DFT results

[r2SCAN+U+rVV10] Br₆In₃Ti in P2₁/c, no. 14: μ_0M = 0.037 T
[DFT (r2SCAN)] Bi₂CNZr₄ in P3̄m1, no. 164: V/N = 18.5 Å³/atom
[DFT (r2SCAN)] Y5Rh4Si10 in P4/mbm: Rh-site V_zz = -2.86 ×10²¹ V/m², electric field gradient asymmetry η at the rhodium nucleus = 0.42
[DFT (r2SCAN)] Ni₅Pt₂Sb in Fmmm, no. 69: n(Ni 3d) per atom summed over filled states = 8.9, occupied Ni 3d band centre relative to E_F = -1.94 eV, n(Pt 5d) per atom summed over filled states = 9.0, occupied Pt 5d band centre relative to E_F = -3.76 eV, n(Sb 5s) per atom summed over filled states = 1.6, occupied Sb 5s band centre relative to E_F = -11.13 eV
[r2SCAN+U+rVV10] TlFe2Cl8 in C2/m: mean Bader atomic volume of thallium = 22.8 Å³, mean Bader atomic volume of iron = 11.3 Å³, mean Bader atomic volume of chlorine = 32.1 Å³
[DFT (r2SCAN)] Sr3Pt2Sn7 in Cmmm: reflectance at a wavelength of 450 nm = 45 %, reflectance at a wavelength of 550 nm = 54 %, reflectance at a wavelength of 633 nm = 59 %, reflectance at a wavelength of 650 nm = 60 %
[DFT (r2SCAN)] Ag₃CuZn₄ in P4/mmm, no. 123: ΔH_f = -0.05 eV/atom
[DFT (r2SCAN)] Au₂GaNb in P4/mmm, no. 123: n(Ga 4p) per atom summed over filled states = 2.3, occupied Ga 4p band centre relative to E_F = -4.46 eV
[DFT (r2SCAN)] Pd4InSe8 in F-43m: ΔH_f = -0.33 eV/atom
[DFT (r2SCAN)] Cu₅MnSc₆ in Immm, no. 71: K_0 = 89 GPa
[DFT (r2SCAN)] Ca2Au15Sn2 in R-3m: absorption cross section per unit volume of a small sphere in water from 400 to 700 nm = 23 μm²/μm³, absorption cross section per unit volume of a small sphere in water from 700 to 1350 nm = 3.9 μm²/μm³
[DFT (r2SCAN)] Ba₂Mn₂NP₂ in C2/m, no. 12: nearest-neighbour Mn–N distance = 1.90 angstrom, nearest-neighbour Mn–P distance = 2.41 angstrom, nearest-neighbour Ba–N distance = 2.86 angstrom
[hybrid DFT (HSE06)] Sr4MoO6 in C2/c: largest unsigned sphere-projected magnetic moment among molybdenum sites = 1.05 Bohr magnetons
[r2SCAN+rVV10] CsCuCm₂S₄ in Cmcm, no. 63: total magnetic moment = 0.00 μB per formula unit
[DFT (r2SCAN)] GaNi₆Zn₅ in P2/m, no. 10: ρ × λ (worst axis) = 14.7 ×10⁻¹⁶ Ω m²
[DFT (r2SCAN)] InPd₂Tm in Fm3̄m, no. 225: ΔH_f = -0.92 eV/atom
[r2SCAN+rVV10] Cs₃TbTe₆Tm₂ in C2/m, no. 12 (remark: 4f levels left out): theoretical bandgap = 1.52 eV
[DFT (r2SCAN)] Gd₂LiO₆Ru in P2₁/c, no. 14: mean Bader atomic volume of lithium = 2.9 Å³, mean Bader atomic volume of gadolinium = 13.9 Å³, mean Bader atomic volume of ruthenium = 9.5 Å³, mean Bader atomic volume of oxygen = 12.5 Å³
[DFT (r2SCAN)] Sr3PtAu3 in C2/m: mean atoms-in-molecules (AIM) charge on Sr = 1.41 e, mean atoms-in-molecules (AIM) charge on Pt = -1.05 e, mean atoms-in-molecules (AIM) charge on Au = -1.06 e
[r2SCAN+U] AgCaCrF₆ in P3̄1c, no. 163: V/N = 14.5 Å³/atom
[r2SCAN+rVV10] Na₂Se₃Sn in P2₁/c, no. 14, 119Sn Mössbauer resonance: tin isomer shift referenced to SnO₂ or CaSnO₃ = 1.55 mm/s, Sn quadrupole splitting = -1.09 mm/s, Sn-site V_zz = 11.7 ×10²¹ V/m², electric field gradient asymmetry η at the tin nucleus = 0.88
[DFT (r2SCAN)] Ge₂IrPdSr in P4/nmm, no. 129: hyperbolic window width = 0.00 eV, mean imaginary dielectric constant ε₂ due to interband transitions at wavelengths of 800 to 2500 nm = 42
[DFT (r2SCAN)] BiIn₂Pt₉ in P4/mmm, no. 123: nearest-neighbour Pt–In distance = 2.81 angstrom, smallest platinum–platinum separation d_min = 2.82 angstrom, nearest-neighbour Pt–Bi distance = 2.86 angstrom
[DFT (r2SCAN)] Al₅AuPtSr in Imm2, no. 44: G = 55.4 GPa, tensile modulus = 138 GPa, lateral contraction ratio ν = 0.24, density ρ = 6.63 g/cc, bulk modulus = 89.6 GPa, Ranganathan–Ostoja-Starzewski anisotropy index = 0.06
[DFT (r2SCAN)] AuNiSr₃ in C2/m, no. 12: Fermi-level DOS projected onto Sr 4d orbitals (per eV per Sr atom) = 0.71, Fermi-level DOS projected onto Ni 3d orbitals (per eV per Ni atom) = 0.66, Fermi-level DOS projected onto Au 5d orbitals (per eV per Au atom) = 0.036
[r2SCAN+rVV10] CeCl₈KRb₂ in P1̄, no. 2: theoretical bandgap = 1.02 eV
[DFT (r2SCAN)] Mg5Au2In2 in Cmce: interband ε_2 at 3 eV = 4.8, interband ε_2 at 5 eV = 2.0
[DFT (r2SCAN)] AuInSr in Pnma, no. 62: ΔH_f = -0.75 eV/atom
[r2SCAN+U] BiF₈MoNa₂ in P2/m, no. 10: theoretical bandgap = 2.69 eV
[hybrid DFT (HSE06)] Rb3PbNp2O9 in P-3m1: theoretical bandgap = 1.02 eV
[DFT (r2SCAN)] Pt₄YZn₈ in I4/mmm, no. 139: ΔH_f = -0.57 eV/atom
[DFT (r2SCAN)] Ba₃O₉SrTa₂ in P3̄m1, no. 164: m*_DOS (electrons) = 2.0 m₀, effective density of states at the conduction band edge at 300 K = 7.2e+19 cm^-3, energy separation between the two lowest conduction bands = 0.02 eV, hole effective mass m_p* = 2.9 m₀, DOS effective mass m*_DOS (holes) = 8.8 m₀, N_V (300 K) = 6.5e+20 cm^-3